Computed values

## Sn₉CaSr₂ (P4/mmm, #123), 119Sn Mössbauer spectroscopy
r2SCAN meta-GGA results
mean isomer shift against CaSnO3 or SnO2: 2.60 mm/s

## CeEuNi2Sn4 (Amm2), 119Sn Mössbauer spectrum
r2SCAN meta-GGA results
mean isomer shift against CaSnO3 or SnO2: 1.81 mm/s

## PdPtSn2 (P21/m), 119Sn Mössbauer spectrum
r2SCAN meta-GGA results
mean isomer shift against CaSnO3 or SnO2: 2.01 mm/s

## Sn₃Sr₁₄P₁₂ (R3, #146), 119Sn Mössbauer spectroscopy
r²SCAN+rVV10 results
mean isomer shift against CaSnO3 or SnO2: 1.96 mm/s

## Sn₂NiMg₂ (C2/m, #12), 119Sn Mössbauer spectroscopy
r2SCAN meta-GGA results
mean isomer shift against CaSnO3 or SnO2: 1.88 mm/s

## Sn₄PdY₂ (Amm2, #38), 119Sn Mössbauer spectroscopy
r2SCAN meta-GGA results
mean isomer shift against CaSnO3 or SnO2: 1.97 mm/s

## Pt3Sn4 (C2/m), 119Sn Mössbauer spectrum
r2SCAN meta-GGA results
mean isomer shift against CaSnO3 or SnO2: 1.96 mm/s

## Dy3Cu4Sn4 (Immm), 119Sn Mössbauer spectrum
r2SCAN meta-GGA results
mean isomer shift against CaSnO3 or SnO2: 1.67 mm/s